First-principles data

With r2SCAN+rVV10, we obtain for a-Se0.49S0.29As0.22 (remark: a learned potential made the glass) a harmonic lattice specific heat C_V at 100 K of 0.250 J/(g K), a harmonic lattice specific heat C_V at 150 K of 0.303 J/(g K), a harmonic lattice specific heat C_V at 200 K of 0.333 J/(g K), a harmonic lattice specific heat C_V at 250 K of 0.349 J/(g K), a harmonic lattice specific heat C_V at room temperature of 0.360 J/(g K) and a harmonic lattice specific heat C_V at 400 K of 0.371 J/(g K). Calculations on amorphous hafnium silicon yttrium oxynitride (Hf0.59Si0.23Y0.18O1.296N0.409) with r2SCAN+rVV10 (remark: a learned potential made the glass) yield a harmonic lattice specific heat C_V at 500 K of 0.381 J/(g K) and a harmonic lattice specific heat C_V at 600 K of 0.396 J/(g K). With r2SCAN+rVV10, we obtain for a-Si0.83Al0.17O1.92 (remark: a learned potential made the glass) a harmonic lattice specific heat C_V at 500 K of 0.977 J/(g K) and a harmonic lattice specific heat C_V at 600 K of 1.04 J/(g K). Calculations on amorphous Zr0.5Si0.31Ti0.19 alloy with r²SCAN (remark: a learned potential made the glass) yield a harmonic lattice specific heat C_V at 100 K of 0.215 J/(g K), a harmonic lattice specific heat C_V at 150 K of 0.287 J/(g K), a harmonic lattice specific heat C_V at 200 K of 0.325 J/(g K), a harmonic lattice specific heat C_V at 250 K of 0.347 J/(g K), a harmonic lattice specific heat C_V at room temperature of 0.360 J/(g K) and a harmonic lattice specific heat C_V at 400 K of 0.374 J/(g K). With r2SCAN+rVV10, we obtain for a-Hf0.57Ta0.29Zr0.14O2.15 (remark: a learned potential made the glass) a harmonic lattice specific heat C_V at 100 K of 0.124 J/(g K), a harmonic lattice specific heat C_V at 150 K of 0.184 J/(g K), a harmonic lattice specific heat C_V at 200 K of 0.230 J/(g K), a harmonic lattice specific heat C_V at 250 K of 0.266 J/(g K), a harmonic lattice specific heat C_V at room temperature of 0.292 J/(g K) and a harmonic lattice specific heat C_V at 400 K of 0.326 J/(g K). Calculations on a-Al0.53Si0.28Li0.11Sr0.08O1.49 with r2SCAN+rVV10 (remark: a learned potential made the glass) yield a harmonic lattice specific heat C_V at 500 K of 0.953 J/(g K) and a harmonic lattice specific heat C_V at 600 K of 1.01 J/(g K). Calculations on a-Hf0.78W0.22O2.22 with r2SCAN+rVV10 (remark: a learned potential made the glass) yield a harmonic lattice specific heat C_V at 100 K of 0.122 J/(g K), a harmonic lattice specific heat C_V at 150 K of 0.177 J/(g K), a harmonic lattice specific heat C_V at 200 K of 0.221 J/(g K), a harmonic lattice specific heat C_V at 250 K of 0.254 J/(g K), a harmonic lattice specific heat C_V at room temperature of 0.279 J/(g K) and a harmonic lattice specific heat C_V at 400 K of 0.311 J/(g K). With r2SCAN+rVV10, we obtain for amorphous silicon calcium aluminum oxynitride (Si0.57Ca0.22Al0.21O1.198N0.318) (remark: a learned potential made the glass) a harmonic lattice specific heat C_V at 500 K of 0.941 J/(g K) and a harmonic lattice specific heat C_V at 600 K of 0.996 J/(g K). With r2SCAN+rVV10, we obtain for a-S0.49Sb0.26Ge0.2Se0.05 (remark: a learned potential made the glass) a harmonic lattice specific heat C_V at 100 K of 0.229 J/(g K), a harmonic lattice specific heat C_V at 150 K of 0.286 J/(g K), a harmonic lattice specific heat C_V at 200 K of 0.318 J/(g K), a harmonic lattice specific heat C_V at 250 K of 0.337 J/(g K), a harmonic lattice specific heat C_V at room temperature of 0.348 J/(g K) and a harmonic lattice specific heat C_V at 400 K of 0.361 J/(g K). Calculations on a-Si0.88B0.12O1.94 with r2SCAN+rVV10 (remark: a learned potential made the glass; the cells have voids) yield a harmonic lattice specific heat C_V at 500 K of 0.989 J/(g K) and a harmonic lattice specific heat C_V at 600 K of 1.06 J/(g K). Calculations on a-Se0.71Ge0.29 with r2SCAN+rVV10 (remark: a learned potential made the glass) yield a harmonic lattice specific heat C_V at 100 K of 0.214 J/(g K), a harmonic lattice specific heat C_V at 150 K of 0.260 J/(g K), a harmonic lattice specific heat C_V at 200 K of 0.284 J/(g K), a harmonic lattice specific heat C_V at 250 K of 0.296 J/(g K), a harmonic lattice specific heat C_V at room temperature of 0.304 J/(g K) and a harmonic lattice specific heat C_V at 400 K of 0.312 J/(g K). With r2SCAN+rVV10, we obtain for a-Se0.61S0.31Ge0.08 (remark: a learned potential made the glass) a harmonic lattice specific heat C_V at 100 K of 0.251 J/(g K), a harmonic lattice specific heat C_V at 150 K of 0.304 J/(g K), a harmonic lattice specific heat C_V at 200 K of 0.333 J/(g K), a harmonic lattice specific heat C_V at 250 K of 0.351 J/(g K), a harmonic lattice specific heat C_V at room temperature of 0.361 J/(g K) and a harmonic lattice specific heat C_V at 400 K of 0.373 J/(g K). Calculations on a-Se0.55Sb0.25Ge0.1Te0.1 with r2SCAN+rVV10 (remark: a learned potential made the glass) yield a harmonic lattice specific heat C_V at 500 K of 0.262 J/(g K) and a harmonic lattice specific heat C_V at 600 K of 0.263 J/(g K). Calculations on amorphous Sb23Se39Te38 with r2SCAN+rVV10 (remark: a learned potential made the glass) yield a harmonic lattice specific heat C_V at 500 K of 0.230 J/(g K) and a harmonic lattice specific heat C_V at 600 K of 0.231 J/(g K). With r2SCAN+rVV10, we obtain for a-La0.35Al0.33Hf0.32O1.66 (remark: a learned potential made the glass) a harmonic lattice specific heat C_V at 500 K of 0.419 J/(g K) and a harmonic lattice specific heat C_V at 600 K of 0.433 J/(g K). With r2SCAN+rVV10, we obtain for a-Hf0.48Sr0.22Al0.2Ba0.1O1.58 (remark: a learned potential made the glass) a harmonic lattice specific heat C_V at 100 K of 0.151 J/(g K), a harmonic lattice specific heat C_V at 150 K of 0.216 J/(g K), a harmonic lattice specific heat C_V at 200 K of 0.266 J/(g K), a harmonic lattice specific heat C_V at 250 K of 0.303 J/(g K), a harmonic lattice specific heat C_V at room temperature of 0.330 J/(g K) and a harmonic lattice specific heat C_V at 400 K of 0.366 J/(g K). With r²SCAN, we obtain for amorphous Co0.59B0.29Ga0.07C0.05 alloy (remark: a learned potential made the glass) a harmonic lattice specific heat C_V at 100 K of 0.217 J/(g K), a harmonic lattice specific heat C_V at 150 K of 0.319 J/(g K), a harmonic lattice specific heat C_V at 200 K of 0.387 J/(g K), a harmonic lattice specific heat C_V at 250 K of 0.434 J/(g K), a harmonic lattice specific heat C_V at room temperature of 0.467 J/(g K) and a harmonic lattice specific heat C_V at 400 K of 0.508 J/(g K). With r²SCAN, we obtain for amorphous Co89Ta11 (remark: a learned potential made the glass; some cells are partly ordered) a harmonic lattice specific heat C_V at 100 K of 0.198 J/(g K), a harmonic lattice specific heat C_V at 150 K of 0.261 J/(g K), a harmonic lattice specific heat C_V at 200 K of 0.292 J/(g K), a harmonic lattice specific heat C_V at 250 K of 0.309 J/(g K), a harmonic lattice specific heat C_V at room temperature of 0.320 J/(g K) and a harmonic lattice specific heat C_V at 400 K of 0.330 J/(g K). Calculations on amorphous Sb28Ge24Se25Te23 with r2SCAN+rVV10 (remark: a learned potential made the glass) yield a harmonic lattice specific heat C_V at 100 K of 0.191 J/(g K), a harmonic lattice specific heat C_V at 150 K of 0.218 J/(g K), a harmonic lattice specific heat C_V at 200 K of 0.230 J/(g K), a harmonic lattice specific heat C_V at 250 K of 0.236 J/(g K), a harmonic lattice specific heat C_V at room temperature of 0.239 J/(g K) and a harmonic lattice specific heat C_V at 400 K of 0.243 J/(g K). With r2SCAN+rVV10, we obtain for amorphous In80Al11Sn9 oxide (remark: a learned potential made the glass) a harmonic lattice specific heat C_V at 500 K of 0.440 J/(g K) and a harmonic lattice specific heat C_V at 600 K of 0.453 J/(g K). With r2SCAN+rVV10, we obtain for a-In0.42Si0.3Mg0.14Zn0.14O1.51 (remark: a learned potential made the glass) a harmonic lattice specific heat C_V at 500 K of 0.580 J/(g K) and a harmonic lattice specific heat C_V at 600 K of 0.604 J/(g K). With r²SCAN, we obtain for amorphous Zr51Y49 (remark: a learned potential made the glass; some cells are partly ordered) a harmonic lattice specific heat C_V at 100 K of 0.218 J/(g K), a harmonic lattice specific heat C_V at 150 K of 0.247 J/(g K), a harmonic lattice specific heat C_V at 200 K of 0.260 J/(g K), a harmonic lattice specific heat C_V at 250 K of 0.266 J/(g K), a harmonic lattice specific heat C_V at room temperature of 0.269 J/(g K) and a harmonic lattice specific heat C_V at 400 K of 0.272 J/(g K). With r2SCAN+rVV10, we obtain for a-Se0.68S0.27As0.05 (remark: a learned potential made the glass) a harmonic lattice specific heat C_V at 100 K of 0.252 J/(g K), a harmonic lattice specific heat C_V at 150 K of 0.301 J/(g K), a harmonic lattice specific heat C_V at 200 K of 0.327 J/(g K), a harmonic lattice specific heat C_V at 250 K of 0.343 J/(g K), a harmonic lattice specific heat C_V at room temperature of 0.352 J/(g K) and a harmonic lattice specific heat C_V at 400 K of 0.362 J/(g K). Calculations on a-Y0.83Si0.17O1.58 with r2SCAN+rVV10 (remark: a learned potential made the glass) yield a harmonic lattice specific heat C_V at 500 K of 0.554 J/(g K) and a harmonic lattice specific heat C_V at 600 K of 0.572 J/(g K).